First-principles data

Compound & System & Method & Remark & Equilibrium charge state at E$_{F}$ = E$_{VBM}$ of monolayer MoS$_{2}$ [e] & Stable defect charge at E$_{C}$ − E$_{F}$ = 0 in 1L MoS$_{2}$ [e] \\
\hline
interstitial O near the interface of amorphous HfO2 on monolayer MoS2 & 0.1 Å into the monolayer MoS2 from interface 1, bonded to 1 S at charge 0, bonded to 1 H + 1 Hf at charge -2 & HISS & one site in one model; shallow levels aren't counted; the defect moves or rebonds away from this site & 0.00 & -2 \\
Mo_Si near the amorphous SiO$_{2}$/MoS$_{2}$ monolayer heterointerface & distance to interface 2 = 4.2 Å, in a-SiO$_{2}$, O coordination number 4 & HSE06+D3(BJ) & one site in one model; shallow levels aren't counted & 1 & 0.00 \\
H-decorated V_N near the interface of h-BN on 1L MoS$_{2}$ & 1.8 Å into the h-BN from interface 1 & r2SCAN+rVV10 & one site in one model; shallow levels aren't counted; includes a wider rearrangement of the stack; its depth differs with its charge & 2 & 0.00 \\